Within rev-vdW-DF2, Ni(CH2CHCH)Cp adsorbed on Si-terminated NiSi2(111) is found to have a shortest Ni-Si distance (adsorbate Ni, surface Si) of 2.28 Å, a shortest bond from adsorbate Ni to surface Ni of 2.56 Å, a shortest C-Si distance (adsorbate C, surface Si) of 1.87 Å, a max. Ni-C bond length (adsorbate) of 2.25 Å and a longest C–C bond in the adsorbed species of 1.52 Å.